Calculated properties

isolated neutral Ni–Sr atom pair, lowest electronic state found, positive if the Sr end is positive / scalar-relativistic r2SCAN / μ(R = 0.6 Å) 2.24 D / μ(R = 0.7 Å) 1.12 D / μ(R = 0.8 Å) 1.90 D / μ(R = 0.9 Å) 3.01 D / μ(R = 1 Å) 3.75 D / μ(R = 1.1 Å) 4.19 D
gaseous SiMe3(vinyl), name: vinyltrimethylsilane / ωB97M-V without VV10//ωB97X-D3(BJ) / net dipole moment 0.13 D
isolated neutral In–Cs atom pair, lowest electronic state found, positive if the Cs end is positive / scalar-relativistic r2SCAN / μ(R = 2.4 Å) 7.24 D / μ(R = 2.6 Å) 7.53 D / μ(R = 2.8 Å) 7.97 D / μ(R = 3 Å) 8.54 D
gaseous P(OMe)3 / PBE0-D3(BJ) / permanent electric dipole moment 1.55 D / HOMO energy level -6.97 eV / calculated HOMO-LUMO separation 6.83 eV / zero-point vibrational correction 338.4 kJ mol⁻¹ / S°(298 K) 412 J/(mol K) / harmonic frequency of the strongest IR band 1081 cm-1